formula, symmetry, case, method, average outward movement of the atoms coordinating the defect site [Å], largest atomic shift in the host crystal [Å]
trigonal GaAlSb2, P3m1, "neutral antimony vacancy (V(Sb)) (site 2 of 6), 36 atoms per supercell", GGA-PBEsol, -0.572, 0.959